Computed values

gold indium germanide (Au6InGe) in No. 65 by GGA-PBEsol → density of states within about 0.4 eV of the Fermi level 0.327 states/eV per atom, energy relative to the I4/mmm order 6.773 meV/atom
Y6As5S in C2/m by SCAN+rVV10 → density of states within about 0.4 eV of the Fermi level 0.162 states/eV per atom
MoNbSeTe3 in No. 156 by r²SCAN+rVV10 → density of states within about 0.4 eV of the Fermi level 0.299 states/eV per atom, spin polarisation near the Fermi level -27.05 %, largest spin moment on one atom 0.616 μB
zirconium iodide (ZrI2) in No. 148 by DFT-LDA → density of states within about 0.4 eV of the Fermi level 0.663 states/eV per atom
lanthanum nickel nitride (La3Ni2N6) in No. 139 by GGA-PBEsol → density of states within about 0.4 eV of the Fermi level 0.665 states/eV per atom
ZrTa2Fe3 in P4/mmm, no spin by HSE06 hybrid DFT → density of states within about 0.4 eV of the Fermi level 0.419 states/eV per atom, energy relative to the ferromagnetic start 620.6 meV per Fe atom
Ni-Ag-In compound Ni7AgIn4 in No. 44 by BEEF-vdW → density of states within about 0.4 eV of the Fermi level 0.704 states/eV per atom
Ti-Nb-Al compound Ti6NbAl5 in No. 65 by optPBE-vdW → density of states within about 0.4 eV of the Fermi level 0.912 states/eV per atom
lutetium scandium niobium silicide (LuScNb2Si2) in No. 46 by HSE06 hybrid DFT → density of states within about 0.4 eV of the Fermi level 0.593 states/eV per atom
VMo3S7Se in No. 8 by DFT-LDA → density of states within about 0.4 eV of the Fermi level 0.310 states/eV per atom
Fe5CoNi6 in Immm by r2SCAN meta-GGA → density of states within about 0.4 eV of the Fermi level 0.589 states/eV per atom, spin polarisation near the Fermi level -53.08 %, largest spin moment on one atom 3.023 μB
Nb2Co3Zn2 in R-3m, no spin by r²SCAN-L → density of states within about 0.4 eV of the Fermi level 0.645 states/eV per atom, energy relative to the ferromagnetic start 84.97 meV per Co atom